## bare (100) face of TiN, reaction Ru(tmm)(CO)3 → Ru(tmm)(CO)2* + CO* (Ru(tmm)(CO)3 = tricarbonyl(trimethylenemethane)ruthenium) at a full inhibitor layer of dichlorodimethylsilane (bound by SiMe2Cl2 → SiC2H6Cl* + Cl*; 1.7 per nm²), less one molecule per cell,, 1.78 nm² surface unit cell, gas-phase pressure of 10 Pa
transition-state theory on optB88-vdW//r²SCAN+rVV10 results
remark: not checked against measurements; from a constrained structure, not a true saddle; its electronic state is in doubt; with estimated vibrations
Arrhenius Ea of the reaction from the adsorbed state at 250 °C: 1.04 eV
log10 of the rate constant from the adsorbed state in s⁻¹ at 250 °C: 3.1
log10 of the forward rate per site in s⁻¹ at 250 °C, ignoring the reverse reaction: -0.8

## amorphous HfO2 slab terminated by 6.7 F per nm², reaction Hf(NMe2)4 → Hf(NMe2)3* + NMe2* (Hf(NMe2)4 = tetrakis(dimethylamido)hafnium), 1.19 nm² surface unit cell, gas-phase pressure of 10 Pa
transition-state theory on ωB97M-V//r²SCAN+rVV10 results
remark: r2SCAN+rVV10 missed its lab check on sticking probabilities; a lower path may exist; one patch of a glass that a learned potential made; the saddle may be that of another motion; the slab has a lower form
Arrhenius Ea of the reaction from the adsorbed state at 250 °C: 1.46 eV
log10 of the rate constant from the adsorbed state in s⁻¹ at 250 °C: 1.3
decadic logarithm of the reverse reaction rate constant, k in s⁻¹, at 250 °C: -1.1
log10 of the forward rate per site in s⁻¹ at 250 °C, ignoring the reverse reaction: 1.3